At the HSE06 level, BaCu<sub>2</sub>TiS<sub>4</sub> [I222, #23] (under 3 GPa pressure) shows a calculated direct gap E<sub>g</sub>,dir of 1.453 eV and an orientationally averaged effective hole mass (harmonic average) of 0.430 m₀. According to HSE06, Na3LiO4 [Amm2] has a calculated direct gap E<sub>g</sub>,dir of 4.266 eV. At the HSE06 level, Sn<sub>5</sub>S<sub>2</sub>Se<sub>2</sub>Te [R3m, #160] (+1.6% biaxial (10-10) strain at constant perpendicular cell length) shows a calculated direct gap E<sub>g</sub>,dir of 0.400 eV, an energy difference ΔE with respect to the unstrained lattice of 3.744 meV/atom and an avg. in-plane stress (+ = tension) of 1.193 GPa. At the HSE06 level, NiPdSn<sub>2</sub>S<sub>6</sub> [Cm, #8] (at the lattice parameters of PdPtSn<sub>2</sub>S<sub>6</sub>) shows a calculated direct gap E<sub>g</sub>,dir of 2.336 eV. At the GW (G0W0 from r2SCAN) level, PtSe<sub>5</sub>SF<sub>2</sub> [P1, #1] shows a calculated direct gap E<sub>g</sub>,dir of 2.043 eV. At the HSE06 level, Ag<sub>3</sub>NO<sub>3</sub>Se [R3c, #161] (+1.5% [1-100] uniaxial strain) shows a calculated direct gap E<sub>g</sub>,dir of 1.977 eV. At the HSE06 level, GaB<sub>4</sub>As<sub>3</sub>PSb [P1, #1] (under 3 GPa pressure) shows a calculated direct gap E<sub>g</sub>,dir of 2.363 eV and an orientationally averaged effective hole mass (harmonic average) of 0.235 m₀. According to evGW0@r2SCAN, Al<sub>4</sub>PAsSb<sub>2</sub> [Cm, #8] (-3% [001] uniaxial strain) has a calculated direct gap E<sub>g</sub>,dir of 1.785 eV.